At the r2SCAN+rVV10 level, polar orthorhombic (Pca21) ZrO2 with Ge on 6.25% of the cation sites, with the dopants filling adjacent cation planes in turn, normal to the polar phase's c axis (stress-free, Zr30Ge2O64 cell, single domain, axis 1 the long one and 3 along the polarization as counted from fluorite) shows a clamped-ion term e33^(0) of 0.60 C/m2, a piezoelectric tensor component e33, internal-displacement contribution of -2.43 C/m2 and a clamped-ion C33 of 439 GPa.